Calculated properties

Crystal; System; Functional; ⁶⁹Ga quadrupole coupling constant [MHz]; net unpaired spin inside the atomic Voronoi polyhedron [electrons]
wurtzite gallium(III) nitride; Li–Sn complex (Li_{Ga}–Sn_{Ga}), charge 0, spin 1/2, about C1 symmetry, nucleus: Ga with 4 N at 1.92 to 1.95 Å, 1.95 Å from the atom with the most spin; r2SCAN on HSE06 geometries; 12.6; -0.005